Computed values

crystal, symmetry, case, method, remark, result, observed
defect chalcopyrite Ga2HgSe4, -, -1% (110) biaxial strain, PBE+D3(BJ), -, harmonic mean of the directional hole effective masses 0.243 m₀, -
Al2CaHfO6, Imm2, under uniaxial strain of -1.2% in the [100] direction, LDA, -, harmonic mean of the directional hole effective masses 1.096 m₀, -
ClCu3S3Te, R3m, +1% (0001) biaxial strain, PBEsol, doubtful, harmonic mean of the directional hole effective masses 0.843 m₀, -
GeO6SnZn2, C2/m, under uniaxial strain of +2% in the [001] direction, r2SCAN, doubtful, harmonic mean of the directional hole effective masses 1.437 m₀, -
K5NaTe3, P-62m, -, r2SCAN, doubtful, harmonic mean of the directional hole effective masses 1.282 m₀, -
fluorite CdF2, -, external pressure of 12 GPa, r2SCAN, -, harmonic mean of the directional hole effective masses 2.814 m₀, -
O4SiTi, I-4, -, PBE, doubtful, harmonic mean of the directional hole effective masses 1.676 m₀, -
rock-salt MgO, -, "(001) biaxial strain, ε∥ = +3%, ε⊥ = 0", PBEsol, -, harmonic mean of the directional hole effective masses 0.808 m₀; strain energy 17.67 meV atom⁻¹; mean biaxial stress (tension positive) 9.676 GPa, -
Ge6Si5Sn, C2, under uniaxial strain of +1% in the [010] direction, PBEsol, -, harmonic mean of the directional hole effective masses 0.117 m₀; strain energy 0.671 meV atom⁻¹; σ_uniaxial (tensile > 0) 0.995 GPa, -
Hf2S3Se, P3m1, -, r2SCAN+rVV10, -, harmonic mean of the directional hole effective masses 0.329 m₀, -
SrAl2ZrO6, I-42m, -, r2SCAN, -, harmonic mean of the directional hole effective masses 1.012 m₀, -
BiInLaO6Sc, Pm, -, PBEsol, -, harmonic mean of the directional hole effective masses 2.087 m₀, -
rutile O2Ti, -, -, PBE, -, harmonic mean of the directional hole effective masses 3.179 m₀, "O2Ti (anatase, I41/amd): hole mass 0.8 m_e (298 K)"
CdO4Zn3, P-4m2, -, LDA, -, harmonic mean of the directional hole effective masses 0.215 m₀, -
Cu2LaLuO4, C2/m, -, PBE, -, harmonic mean of the directional hole effective masses 2.304 m₀, -
N8Si5Zr, I-4, -, PBEsol, doubtful, harmonic mean of the directional hole effective masses 1.579 m₀, -
MgO6Sn2Zn, R3, -, PBE, -, harmonic mean of the directional hole effective masses 2.210 m₀, -
6H-SiC, P63mc, -, r2SCAN, -, harmonic mean of the directional hole effective masses 0.571 m₀, hole mass 1 m_e (6H)
Pb3Ti2SnO9, Pm, +1.5% biaxial strain in the (001) plane, LDA+U, -, harmonic mean of the directional hole effective masses 0.610 m₀, -
Pb3S2Se, P3m1, -, PBE, -, harmonic mean of the directional hole effective masses 0.620 m₀, -
Ba2H3NO6, P-62m, -, PBEsol, -, harmonic mean of the directional hole effective masses 1.273 m₀, -
h-BN, P63/mmc, -0.75% uniaxial strain along [1-100], rVV10, doubtful, harmonic mean of the directional hole effective masses 1.159 m₀, -
Hf2O6PbSn, Amm2, -1% (010) biaxial strain, PBE, -, harmonic mean of the directional hole effective masses 0.562 m₀, -
ZnTiO3, C2/m, -, PBE, doubtful, harmonic mean of the directional hole effective masses 2.367 m₀, -